DFT results

We ran GGA-PBEsol on BaAg2InSn [Imm2] and found that its calculated band gap is 0.00 eV.

When CrMo5Ge2 [P-4m2] is calculated with r²SCAN, the calculated band gap is 0.00 eV.